First-principles data

| Crystal | Case | Functional | Remark | Result |
|---|---|---|---|---|
| amorphous In-Zn oxide (In:Zn = 5:1) | O atom (bonded to 3 In and 1 Zn at 1.98 to 2.39 Å), defect-free, quenched sample 3 | LAK on r2SCAN geometries | such values missed their lab check; a learned potential made the glass | quadrupole coupling C_Q of ¹⁷O 1.47 MHz |
| amorphous Ga-Zn oxide (Ga:Zn = 1:1) | O atom (bonded to 1 Ga and 2 Zn; 2.82 Å from the defect) at an O vacancy holding two H (charge 0; as two H on metals; the missing O was bonded to 2 Ga and 1 Zn; nearest metals Ga at 1.8 Å, Zn at 2.0 Å, Zn at 3.0 Å, Zn at 3.1 Å and Ga at 3.2 Å) | LAK on r2SCAN geometries | such values missed their lab check; a learned potential made the glass; includes a lasting rearrangement of the glass | quadrupole coupling C_Q of ¹⁷O 3.89 MHz |
| amorphous In-Zn oxide (In:Zn = 1:3) | O atom (bonded to 1 In and 3 Zn; 3.33 Å from the defect) at an O vacancy (charge 0; the missing O was bonded to 4 Zn; nearest metals Zn at 1.2 Å, Zn at 1.5 Å, Zn at 2.6 Å, Zn at 3.0 Å and Zn at 3.0 Å) | r2SCAN | such values missed their lab check; a learned potential made the glass; it may ionize in a larger cell; includes a lasting rearrangement of the glass | quadrupole coupling C_Q of ¹⁷O 2.20 MHz; field-gradient asymmetry η 0.22 |
| amorphous mixed oxide of indium, gallium and zinc in the atomic proportions 1:2:1 | O atom (bonded to 1 In, 1 Ga and 1 Zn; 3.60 Å from the defect) at an O vacancy (charge 0; the missing O was bonded to 1 In, 1 Ga and 1 Zn; nearest metals Ga at 1.7 Å, In at 1.8 Å, Zn at 1.9 Å, Ga at 3.7 Å and In at 4.0 Å) | LAK on r2SCAN geometries | such values missed their lab check; a learned potential made the glass | quadrupole coupling C_Q of ¹⁷O 5.05 MHz |
| amorphous indium-zinc oxide (2:1 In:Zn) | O atom (bonded to 4 Zn; 3.75 Å from the defect) at interstitial H (charge -1; as a hydroxyl; nearest metals Zn at 2.4 Å, In at 2.8 Å, In at 2.9 Å, In at 3.0 Å and In at 3.1 Å) | LAK on r2SCAN geometries | such values missed their lab check; a learned potential made the glass; metals trap two of the electrons, and in HSE06 such forms are almost never as stable as charge +1; the sign means little, as η is near 1 | quadrupole coupling C_Q of ¹⁷O 1.41 MHz |
| amorphous In-Ga oxide (In:Ga = 1:5) | O atom (bonded to 3 Ga at 1.85 to 1.95 Å), defect-free, quenched sample 3 | r2SCAN with semicore states | such values missed their lab check; a learned potential made the glass | quadrupole coupling C_Q of ¹⁷O 7.30 MHz |
| amorphous mixed oxide of indium, gallium and zinc in the atomic proportions 1:4:1 | O atom (bonded to 1 In and 2 Ga; 3.49 Å from the defect) at interstitial H (charge +1; as a hydroxyl; nearest metals Zn at 2.4 Å, In at 2.7 Å, In at 2.8 Å, Zn at 2.9 Å and Ga at 3.2 Å) | r2SCAN | such values missed their lab check; a learned potential made the glass | quadrupole coupling C_Q of ¹⁷O 4.89 MHz; field-gradient asymmetry η 0.67 |
| amorphous indium-gallium oxide (1:1 In:Ga) | O atom (bonded to 2 In and 1 Ga; 3.55 Å from the defect) at an O vacancy (charge 0; the missing O was bonded to 3 In and 1 Ga; nearest metals In at 1.7 Å, In at 2.0 Å, In at 2.4 Å, Ga at 2.4 Å and Ga at 3.4 Å) | HSE06 on r2SCAN geometries | such values missed their lab check; a learned potential made the glass | quadrupole coupling C_Q of ¹⁷O 6.23 MHz |
| amorphous indium-gallium oxide (2:1 In:Ga) | O atom (neighbours Ga at 1.87 Å (which has 4 O), Ga at 1.92 Å (5 O), In at 2.10 Å (6 O); 2.48 Å from the defect) at an O vacancy (charge +2; the missing O was bonded to 1 In and 2 Ga; nearest metals Ga at 2.1 Å, In at 2.2 Å, Ga at 2.6 Å, Ga at 2.8 Å and In at 3.6 Å) | HSE06 on r2SCAN geometries | such values missed their lab check; a learned potential made the glass; includes a lasting rearrangement of the glass | quadrupole coupling C_Q of ¹⁷O 5.45 MHz; field-gradient asymmetry η 0.26 |
| amorphous In2O3 | O atom (bonded to 3 In; 3.75 Å from the defect) at interstitial H (charge -1; as a hydroxyl; nearest metals In at 2.5 Å, In at 2.6 Å, In at 2.6 Å, In at 2.7 Å and In at 3.0 Å) | HSE06 on r2SCAN geometries | such values missed their lab check; a learned potential made the glass; it may ionize in a larger cell; metals trap two of the electrons, and in HSE06 such forms are almost never as stable as charge +1; includes a lasting rearrangement of the glass | quadrupole coupling C_Q of ¹⁷O 5.64 MHz |
| amorphous indium-gallium oxide (1:2 In:Ga) | O atom (bonded to 2 In and 1 Ga; 3.12 Å from the defect) at interstitial H (charge -1; as a hydroxyl; nearest metals Ga at 2.3 Å, Ga at 2.5 Å, Ga at 2.5 Å, Ga at 2.6 Å and In at 3.0 Å) | LAK on r2SCAN geometries | such values missed their lab check; a learned potential made the glass; metals trap two of the electrons, and in HSE06 such forms are almost never as stable as charge +1; includes a lasting rearrangement of the glass | quadrupole coupling C_Q of ¹⁷O 3.65 MHz |
| amorphous mixed oxide of indium, gallium and zinc in the atomic proportions 4:1:1 | O atom (bonded to 3 In; 3.66 Å from the defect) at an O vacancy (charge +2; the missing O was bonded to 4 In; nearest metals In at 2.0 Å, In at 2.3 Å, In at 2.5 Å, In at 2.6 Å and In at 3.1 Å) | HSE06 on r2SCAN geometries | such values missed their lab check; a learned potential made the glass; includes a lasting rearrangement of the glass | quadrupole coupling C_Q of ¹⁷O 2.72 MHz |
| amorphous gallium-zinc oxide (1:5 Ga:Zn) | O atom (bonded to 4 Zn; 3.08 Å from the defect) at an O vacancy (charge 0; the missing O was bonded to 4 Zn; nearest metals Zn at 1.5 Å, Zn at 1.7 Å, Zn at 2.4 Å, Zn at 2.9 Å and Zn at 3.0 Å) | r2SCAN | such values missed their lab check; a learned potential made the glass; includes a lasting rearrangement of the glass | quadrupole coupling C_Q of ¹⁷O -2.12 MHz; field-gradient asymmetry η 0.73 |
| amorphous mixed oxide of indium, gallium and zinc in the atomic proportions 2:3:1 | O atom (bonded to 2 Ga and 1 Zn; 2.38 Å from the defect) at an O vacancy (charge 0; the missing O was bonded to 2 In and 1 Ga; nearest metals Ga at 1.5 Å, In at 2.4 Å, In at 2.5 Å, Zn at 2.9 Å and Ga at 2.9 Å) | LAK on r2SCAN geometries | such values missed their lab check; a learned potential made the glass | quadrupole coupling C_Q of ¹⁷O 4.88 MHz |
| amorphous In-Ga-Zn oxide (In:Ga:Zn = 2:1:2) | O atom (bonded to 2 In and 2 Zn; to 2 In and 1 Zn without the defect; 3.46 Å from the defect) at an O vacancy (charge +2; the missing O was bonded to 1 In, 1 Ga and 1 Zn; nearest metals Ga at 1.9 Å, Zn at 2.0 Å, In at 2.6 Å, Ga at 3.3 Å and Ga at 3.3 Å) | LAK on r2SCAN geometries | such values missed their lab check; a learned potential made the glass; includes a lasting rearrangement of the glass | quadrupole coupling C_Q of ¹⁷O -1.71 MHz |
| amorphous mixed oxide of indium, gallium and zinc in the atomic proportions 2:1:3 | O atom (bonded to 1 In and 2 Zn; 3.57 Å from the defect) at an O vacancy holding one H (charge -1; as H on metal; the missing O was bonded to 2 In and 2 Zn; nearest metals Zn at 1.5 Å, In at 1.7 Å, Zn at 2.1 Å, In at 2.5 Å and In at 3.5 Å) | LAK on r2SCAN geometries | such values missed their lab check; a learned potential made the glass; it may ionize in a larger cell; metals trap two of the electrons, and in HSE06 such forms are almost never as stable as charge +1 | quadrupole coupling C_Q of ¹⁷O 2.94 MHz |
| amorphous Ga2O3 | O atom (bonded to 3 Ga; 3.15 Å from the defect) at an O vacancy holding two H (charge +2; as one H on metal and a hydroxyl; the missing O was bonded to 3 Ga; nearest metals Ga at 1.8 Å, Ga at 1.8 Å, Ga at 2.3 Å, Ga at 2.9 Å and Ga at 3.3 Å) | HSE06 on r2SCAN geometries | such values missed their lab check; a learned potential made the glass | quadrupole coupling C_Q of ¹⁷O 6.08 MHz |
| amorphous gallium-zinc oxide (5:1 Ga:Zn) | O atom (bonded to 2 Ga and 1 Zn; 2.66 Å from the defect) at an O vacancy holding one H (charge +1; as H on metal; the missing O was bonded to 3 Ga; nearest metals Ga at 1.9 Å, Ga at 2.0 Å, Ga at 2.3 Å, Ga at 3.4 Å and Ga at 3.4 Å) | LAK on r2SCAN geometries | such values missed their lab check; a learned potential made the glass | quadrupole coupling C_Q of ¹⁷O 5.34 MHz |
| amorphous mixed oxide of indium, gallium and zinc in the atomic proportions 5:1:6 | O atom (neighbours Zn at 1.94 Å (which has 4 O), Zn at 2.00 Å (4 O), In at 2.11 Å (4 O), In at 2.11 Å (6 O); 2.87 Å from the defect) at an O vacancy holding two H (charge 0; as two H on metals; the missing O was bonded to 1 In and 2 Zn; nearest metals Zn at 1.9 Å, In at 2.1 Å, Zn at 2.1 Å, Zn at 2.8 Å and Zn at 3.0 Å) | r2SCAN | such values missed their lab check; a learned potential made the glass; includes a lasting rearrangement of the glass | quadrupole coupling C_Q of ¹⁷O -2.69 MHz; field-gradient asymmetry η 0.61 |
| amorphous indium-zinc oxide (1:5 In:Zn) | O atom (bonded to 4 Zn; 2.96 Å from the defect) at an O vacancy holding two H (charge +2; as one H on metal and a hydroxyl; the missing O was bonded to 4 Zn; nearest metals Zn at 1.7 Å, Zn at 2.0 Å, Zn at 2.2 Å, Zn at 2.6 Å and In at 3.1 Å) | r2SCAN | such values missed their lab check; a learned potential made the glass; includes a lasting rearrangement of the glass | quadrupole coupling C_Q of ¹⁷O -1.43 MHz; field-gradient asymmetry η 0.76 |
| amorphous mixed oxide of indium, gallium and zinc in the atomic proportions 1:1:2 | O atom (bonded to 1 Ga and 2 Zn; 3.76 Å from the defect) at an O vacancy holding one H (charge -1; as H on metal; the missing O was bonded to 1 In, 1 Ga and 1 Zn; nearest metals Ga at 1.7 Å, In at 2.2 Å, Zn at 2.4 Å, Zn at 3.1 Å and Zn at 3.2 Å) | LAK on r2SCAN geometries | such values missed their lab check; a learned potential made the glass; it may ionize in a larger cell; metals trap two of the electrons, and in HSE06 such forms are almost never as stable as charge +1 | quadrupole coupling C_Q of ¹⁷O 3.82 MHz |
| amorphous mixed oxide of indium, gallium and zinc in the atomic proportions 3:2:1 | O atom (bonded to 1 In and 2 Ga at 1.81 to 2.08 Å), pristine structure from quench run 5 | LAK on r2SCAN geometries | such values missed their lab check; a learned potential made the glass | quadrupole coupling C_Q of ¹⁷O 5.06 MHz |
| melt-quenched amorphous InGaZnO4 (quench rate 3 K/ps) | O atom (bonded to 2 In and 1 Zn; 3.94 Å from the defect) at an O vacancy (charge +2; the missing O was bonded to 3 Ga; nearest metals Ga at 1.6 Å, Ga at 2.1 Å, Ga at 2.7 Å, Ga at 2.7 Å and In at 3.2 Å) | LAK on r2SCAN geometries | such values missed their lab check; a learned potential made the glass; includes a lasting rearrangement of the glass | quadrupole coupling C_Q of ¹⁷O 5.79 MHz |
| amorphous Ga-Zn oxide (Ga:Zn = 1:2) | O atom (bonded to 3 Ga at 1.83 to 1.88 Å), defect-free, quenched sample 3 | r2SCAN with semicore states | such values missed their lab check; a learned potential made the glass | quadrupole coupling C_Q of ¹⁷O 5.25 MHz |
| amorphous mixed oxide of indium, gallium and zinc in the atomic proportions 3:1:1 | O atom (bonded to 4 In; 3.75 Å from the defect) at interstitial H (charge -1; as a hydroxyl; nearest metals Ga at 2.5 Å, In at 2.6 Å, In at 2.6 Å, Ga at 2.6 Å and In at 3.1 Å) | LAK on r2SCAN geometries | such values missed their lab check; a learned potential made the glass; metals trap two of the electrons, and in HSE06 such forms are almost never as stable as charge +1 | quadrupole coupling C_Q of ¹⁷O 3.09 MHz |
| amorphous In-Ga-Zn oxide (In:Ga:Zn = 10:1:1) | O atom (bonded to 2 In and 1 Zn; to 2 In, 1 Ga and 1 Zn without the defect; 2.52 Å from the defect) at interstitial H (charge +1; as a hydroxyl; nearest metals In at 2.8 Å, Zn at 2.8 Å, In at 2.9 Å, Ga at 3.4 Å and In at 3.7 Å) | HSE06 on r2SCAN geometries | such values missed their lab check; a learned potential made the glass; includes a lasting rearrangement of the glass | quadrupole coupling C_Q of ¹⁷O 3.91 MHz |